## TiN(111) covered by 2/3 ML O + 1/3 ML OH, both on the N sites that continue the bulk lattice, surface Ti atom (bonded to 3 O, and to N of the adsorbate; 0.6 Å above the adsorbate-free surface's top heavy atom) beside intact adsorbed NH2, coverage 1.08 × 10¹⁴ cm⁻²
r²SCAN+rVV10 results
remark: an idealized termination; at best metastable, as a reacted form is lower; a bond of the surface opens
shortest bond length Ti-O: 1.80 Å
longest bond length Ti-O: 1.98 Å
bond length Ti-N (to the adsorbate): 1.89 Å

## fluorinated anatase TiO2(101), with 5.2 terminal F and 5.2 bridging F per nm², surface Ti atom (bonded to 5 O and F; 2.8 Å below the surface's top heavy atom; one of 6 alike)
r²SCAN+rVV10 results
shortest bond length Ti-O: 1.86 Å
longest bond length Ti-O: 2.00 Å
bond length Ti-F: 1.98 Å